First-principles data

At the rev-vdW-DF2 level, the bond scission of adsorbed ZnCl$_{2}$ that gives ZnCl* and Cl* on rhodium (111) shows a d(Zn–Cl) at the transition state for the bond being cleaved of 2.48 Å, a TS imaginary mode frequency with a frozen slab (absolute value) of 32 cm⁻¹, a Q$_{ads}$^TS (Bader, net) of -0.28 e and a zero-point energy contribution to the forward activation barrier of -0.01 eV.